Computed values

the elementary step AlH(CH₃)₂* → Al(CH₃)₂* + H* on NiAl(110) (Al/Ni termination, PF₃ precoverage 3.2 nm⁻²) (surface cell area 0.94 nm²) was studied in r2SCAN+rVV10//rev-vdW-DF2 (remark: the same calculation in rev-vdW-DF2 missed its lab check on clean surfaces' barriers), where its intrinsic activation energy of the surface step, from the adsorbed reactant equals 0.09 eV, its reverse barrier referenced to the products adsorbed separately equals 0.23 eV, its transition-state energy referenced to the vapour-phase reactant equals -1.85 eV and its ΔΔE_TS (covered − clean, each vs. gas phase) equals 0.18 eV.
Within r2SCAN with half a core hole, an O atom (neighbours In at 1.99 Å (which has 5 O), In at 2.07 Å (5 O), In at 2.11 Å (5 O)) in amorphous In-Zn-O with In:Zn = 5:1 (melt-quench model no. 2, without defects, 1 eV smearing, energy calibration from the experimental ZnO peak position) (remark: not checked against measurements; a learned potential made the glass) is found to have an absolute height of the 1st of 4 peaks in the oxygen K-edge absorption spectrum of 0.92 Mb, a σ_abs at O K-edge peak 2 of 4 of 0.79 Mb, an absolute height of the 3rd of 4 oxygen K-edge absorption peaks of 0.80 Mb and an O K-edge absorption cross section at the 4th of 4 peaks of 0.48 Mb.